crystal	symmetry	case	functional	result
O3-NaCoO2	R-3m, no. 166	+1% uniaxial strain parallel to [1-100]	PBEsol	strain energy 0.750 meV atom⁻¹; stress along the uniaxial loading direction (positive for tension) 2.798 GPa
Ba5SrLa2In8	I4/mmm, no. 139	ε_biax = +1% in the (100) plane	PET-OMat-S (machine-learned potential)	strain energy 1.334 meV atom⁻¹; average in-plane stress (tensile positive) 0.578 GPa
Mn3Ge	P6_3/mmc, no. 194	+1.6% uniaxial strain parallel to [1-100]	SevenNet-0 (machine-learned potential)	strain energy 1.050 meV atom⁻¹; stress along the uniaxial loading direction (positive for tension) 1.796 GPa
GeSi2O6	C222, no. 21	ε_biax = +1.6% in the (001) plane	rigid-ion Morse (force field)	strain energy 3.064 meV atom⁻¹; average in-plane stress (tensile positive) 2.049 GPa
blue gold (AuIn2)	-	sheared by +1.8% between the [001] and [110] axes	HISS	strain energy 1.153 meV atom⁻¹; shearing stress (τ) 0.714 GPa
Fe3PtNi4	Pmmm, no. 47	+0.5% uniaxial strain parallel to [100]	PET-OMat-S (machine-learned potential)	strain energy 0.202 meV atom⁻¹; stress along the uniaxial loading direction (positive for tension) 1.110 GPa
PbCdSnTe3	P3m1, no. 156	+3.6% equibiaxial strain in (0001), other strain components zero	vdW-DF3-opt2	strain energy 20.39 meV atom⁻¹; average in-plane stress (tensile positive) 3.019 GPa
Cu2HgSnTe4	I-42m	-1.2% uniaxial strain along [001]	PBEsol	strain energy 0.434 meV atom⁻¹; stress along the uniaxial loading direction (positive for tension) -0.381 GPa
CdHgZn2S4	I-42m, no. 121	+1% uniaxial strain parallel to [001]	PET-MAD-S 1.6 (machine-learned potential)	strain energy 0.292 meV atom⁻¹; stress along the uniaxial loading direction (positive for tension) 0.411 GPa
BaCu2O2	I4_1/amd, no. 141	ε_biax = +2% in the (001) plane	r2SCAN	strain energy 3.063 meV atom⁻¹; average in-plane stress (tensile positive) 1.641 GPa
RuNi3Cu4	Cmm2, no. 35	sheared by +2.25% between the [010] and [100] axes	CHGNet 0.3.0 (machine-learned potential)	strain energy 1.565 meV atom⁻¹; shearing stress (τ) 1.888 GPa
Fe5Al3	Im-3m, no. 229	+2% equibiaxial strain in (001), other strain components zero	LDA	strain energy 13.00 meV atom⁻¹; average in-plane stress (tensile positive) 9.072 GPa
Ge3Si	P2_1/m, no. 11	ε_biax = -1% in the (001) plane	LDA	strain energy 2.623 meV atom⁻¹; average in-plane stress (tensile positive) -1.960 GPa
Cd7HgS7Se	R3m, no. 160	+2% uniaxial strain parallel to [0001]	r2SCAN	strain energy 2.016 meV atom⁻¹; stress along the uniaxial loading direction (positive for tension) 1.353 GPa
ZrSeS	P-4m2, no. 115	uniaxial strain ∥ [100]: +1%, transverse dimensions constant	PBEsol	strain energy 0.538 meV atom⁻¹; stress along the uniaxial loading direction (positive for tension) 0.752 GPa
Ba3Sr5Ti8O24	P4/mmm, no. 123	+3% equibiaxial strain in (110), other strain components zero	PET-OMat-S+D3(BJ) (machine-learned potential)	strain energy 22.33 meV atom⁻¹; average in-plane stress (tensile positive) 9.064 GPa